First-principles data

Formula	Space group	Case	Functional	Remark	Result
CdZnSi2As4	I-4	Hg substituting for Zn, 1 in 8	r²SCAN	-	a 5.772 Å; unit cell dimension c 10.97 Å; mean distance between the dopant and its 4 nearest neighbours 2.631 Å; relative variation of the volume per atom 0.712 %
RuV3(0 0 1) surface	Cmcm	10.4 Å film	r²SCAN	-	average nearest-neighbor distance 2.522 Å; slab thickness d between the centres of the outermost atoms 8.327 Å; shortest interatomic distance d_min 2.509 Å
SnSb2Te4	R-3m	Ti substituting for Sn, 1 in 4	DFT-LDA	doubtful: the moment doesn't fit the electron count, so bands are partly filled on this k-mesh	calculated largest energy gap near the Fermi level 0.373 eV; calculated energy gap between occupied and unoccupied states 0.000 eV
C2Hf2NTi	P3m1	-	r²SCAN	-	a 3.195 Å; unit cell dimension c 7.801 Å